compound & symmetry & method & highest magnetic moment on any atom [μB] & volume magnetization μ0M [T] & abs(P(EF)) [%] & energetic preference for ferromagnetism over the lowest-lying alternative ordering [meV per magnetic atom] \\
\hline
LaVGe₃ (lanthanum vanadium germanide) & P6₃/mmc, No. 194 & r²SCAN & 1.59 & 0.00 & 0.00 & -142 \\